Task: estimate the r2SCAN result for the (103) surface of Sr3Fe2O7 (I4/mmm) (ending in half a plane of FeO over half a plane of Sr, O, half a plane of FeO and O).
Answer: outer atoms move out from slab middle (Fe) -0.14 Å and outer atoms move out from slab middle (O) 0.25 Å

Task: estimate the HSE06 result for the boron–oxygen complex (B_C–O_i) in 4H-SiC (P63mc, hexagonal).
Answer: binding energy (positive if they attract) (B_C(+1) + O_i(+1) → B_C–O_i(+2)) 3.20 eV, binding energy (positive if they attract) (B_C(0) + O_i(+1) → B_C–O_i(+1)) 3.26 eV and binding energy (positive if they attract) (B_C(-1) + O_i(0) → B_C–O_i(-1)) 0.59 eV

Q: What does r²SCAN+rVV10 with HSE06 band edges give for a nitrogen substitutional on sulfur (NS) in Cd3Mg2TeS4 (I-4m2, tetragonal) (Wyck. 4f, x/a = 0, y/b = 0.5, z/c = 0.64) (remark: further charges may be stable)?
A: The transition level above valence band (0/-1) is 0.40 eV and the transition level below conduction band (0/-1) is 1.37 eV.

Task: estimate the r2SCAN result for the (001) face of MnLaN2 (Pmmn, orthorhombic) (top layer N, then La).
Answer: tensile surface stress averaged over directions 3.4 N/m

Task: estimate the r2SCAN result for the (110) face of ScCu2O4 (I41/a, tetragonal) (top layer O, then Sc, from the bulk band edges).
Answer: electron affinity 5.65 eV

Task: estimate the r2SCAN result for the (0001) surface of TlScMo2O8 (P-3m1) (ending in half a plane of Tl over O).
Answer: calculated gap at face 3.93 eV

Q: What does r2SCAN give for the (100) face of ordered TiGe0.5Si0.5 (Amm2, orthorhombic) (top layer TiSi, then TiGe and, on the other side, top layer TiGe, then TiSi)?
A: The mean surface energy is 1.72 J/m² and the mean tensile surface stress averaged over directions is 2.5 N/m.

Task: estimate the r²SCAN+U result for the (001) face of MnHP2O7 (P21/c, monoclinic) (top layer Mn, then HO4, from the bulk band edges).
Answer: electron affinity 6.06 eV

Q: What does CCSD(T) embedded in RPA+ give for interstitial carbon (C_i) diffusion in orthorhombic Si2N2O (doubly negative) (remark: this method missed its lab check)?
A: The migration barrier (along [0 0 1]) is 2.22 eV.

Task: estimate the HSE06 result for the vacancy–hydrogen complex (v_O–H_i) in monoclinic ZrO2 (P21/c, monoclinic) (remark: the atom fills the vacancy).
Answer: net spin moment (charge +1) 0 μB and net spin moment (charge 0) 1 μB

Q: What does DD-RSH-CAM give for interstitial Li in Pd(IO3)2 (Pbca) (remark: further charges may be stable)?
A: The transition level above valence band (+1/0) is 2.86 eV and the transition level below conduction band (+1/0) is 1.45 eV.

Task: estimate the DD-RSH-CAM result for a missing oxygen atom (VO) in Nd4Na5Si4O16F (I-4, tetragonal) (Wyckoff site 8g, x = 0.05, y = 0.18, z = 0.22) (remark: further charges may be stable; 4f levels left out).
Answer: transition level above valence band (+2/0) 5.42 eV and transition level below conduction band (+2/0) 3.02 eV

Q: What does r2SCAN give for the (0001) face of D8₈ Mn5Si3 (top layer a half-occupied layer of Mn, then Mn3Si3)?
A: The work function is 3.46 eV.

Q: What does HSE06 give for the (11-1) face of V2Sr2O7 (C2/m, monoclinic) (top layer 2 O, then V, from the bulk band edges)?
A: The electron affinity is 3.22 eV.

Q: What does r²SCAN with HSE06 band edges give for B vacancy in calcite-type InBO3 (R-3c) (in the growth that favours it most) (remark: further charges may be stable)?
A: The formation energy with Fermi level in mid gap is 4.85 eV.

Q: What does HSE06 give for the (001) surface of ZnAu2F8 (P21/c) (ending in F over F and Au, from the bulk band edges)?
A: The ionization potential is 10.47 eV.